According to r²SCAN+rVV10, the etch step (*O)3SiF + CHF3(g) → (*O)2SiF2 + *OCHF2 (CHF3 breaking the Si-O back bond) on amorphous SiO₂ with an areal fluorine density of 4.1 atoms/nm² (1.45 nm² slab cell, reaction at the Si with starting bonds of 1.56 Å to F and 1.61, 1.62 and 1.64 Å to O, of which the 1.64 Å one is cleaved) (remark: one patch of a glass that a learned potential made; one site of one small amorphous model; the surface is metastable, as it has a lower form) has a ΔE_ZPE, adsorbed reactant to TS of -0.05 eV, a ZPE correction to the transition-state energy relative to the separated reactants of -0.03 eV, a ZPE correction to the reactant adsorption energy of 0.02 eV and a ΔZPE of reaction, from isolated reactants to product of 0.02 eV.

At the r²SCAN+rVV10 level, the etch step (*Si)(*SiH)Si(OH)2 + H2O(g) → (*Si)Si(OH)3 + *SiH2 (H2O breaking the Si-Si chain bond; once the site has reacted with 1 H2O) on Si(110), with one H on each top Si atom (1.25 nm² cell) shows a ΔE_ZPE, adsorbed reactant to TS of -0.15 eV, a ZPE correction to the transition-state energy relative to the separated reactants of -0.05 eV, a ZPE correction to the reactant adsorption energy of 0.1 eV and a ΔZPE of reaction, from isolated reactants to product of 0.03 eV.

According to r²SCAN+rVV10, the etch step (*N)2(*NH)SiF + HF(g) → (*N)(*NH)SiF2 + *NH (HF breaking the Si-N back bond (to *N)) on β-Si3N4(0001) with 6.0 F and 6.0 NH per nm² (1.50 nm² cell) has a ΔE_ZPE, adsorbed reactant to TS of -0.04 eV, a ZPE correction to the transition-state energy relative to the separated reactants of 0.02 eV and a ZPE correction to the reactant adsorption energy of 0.06 eV.